r2SCAN gives trigonal Al<sub>4</sub>In<sub>2</sub>As<sub>5</sub>Sb [P3m1] (+0.5% isotropic strain within the (0001) plane) a calculated energy band gap of 0.86 eV.
HSE12 predicts that trigonal Al<sub>3</sub>Ga<sub>5</sub>Se<sub>5</sub>S<sub>3</sub> [P3m1] (at 3 gigapascals) has a calculated energy band gap of 1.63 eV.
AM05 predicts that monoclinic BiLaKCsSe<sub>4</sub> [P2/m] has a calculated energy band gap of 1.78 eV.
HSE12 gives orthorhombic Ag<sub>2</sub>W<sub>2</sub>NbV<sub>3</sub> [Pmm2] (at 3 gigapascals) a calculated energy band gap of 0.00 eV.
OFR2 predicts that YSc2Pb4 [Immm] has a calculated energy band gap of 0.00 eV.
HSE12 gives tetragonal SnPd<sub>2</sub>La<sub>2</sub> [P4/mbm] a calculated energy band gap of 0.00 eV.
r2SCAN predicts that tetragonal Al<sub>8</sub>NiCoRh<sub>6</sub> [I4/mmm] (+3% isotropic strain within the (001) plane) has a calculated energy band gap of 0.00 eV.
revPBE0+SOC gives orthorhombic C<sub>8</sub>O<sub>4</sub>Te<sub>2</sub> [Pca2<sub>1</sub>] a calculated energy band gap of 2.81 eV.
Hartree-Fock gives monoclinic C<sub>10</sub>H<sub>4</sub>N<sub>2</sub>S<sub>2</sub> [P2<sub>1</sub>/c] a calculated energy band gap of 7.73 eV.
LDA gives Cd2Hg2ZnSe5 [I-4m2] (-2% uniaxial strain along [001]) a calculated energy band gap of 0.00 eV.
mBJ gives BaZnO2 [P3121] (-1.6% biaxial strain in the (10-10) plane) a calculated energy band gap of 4.22 eV.
DD-r2SCANH gives triclinic C<sub>14</sub>H<sub>16</sub>N<sub>2</sub>O<sub>6</sub> [P-1] (at 4 gigapascals) a calculated energy band gap of 2.97 eV.